scheelite strontium tungstate (space group I4_1/a) by DFT-r2SCAN → calculated direct band gap 4.966 eV
Ag2CaSnS4 (space group I-42m) by DFT-PBEsol → compression modulus 53 GPa
NaBHfO4 (space group I-4), constrained to the NaBTiO4 lattice by DFT-r2SCAN → lowest zone-center optical phonon frequency (negative if imaginary) 103.8 cm-1
silicon-III, P = 6 GPa by WC → lowest zone-center optical phonon frequency (negative if imaginary) 130.4 cm-1